First-principles data

We ran r²SCAN on tetragonal LaNi₂Sb₂ (P4/nmm, no. 129) (element: Sb) and found that its mean screening shift of Sb 3d5/2 is 0.16 eV.